Computed values

| Compound | Space group | Method | Result | lab value |
|---|---|---|---|---|
| Tb₅MnBi₃ | P6₃/mcm | GGA-PBE | a 9.403 Å; c-axis length 6.455 Å | - |
| vacancy-ordered double perovskite potassium hexachlorostannate(IV) | Fm-3m | r²SCAN | a 9.998 Å; ρ_calc 2.722 g cm⁻³; average nearest-neighbor distance 2.684 Å | a = 9.98 Å (K2PtCl6 type), density = 2.71 g/cm³ (cubic) |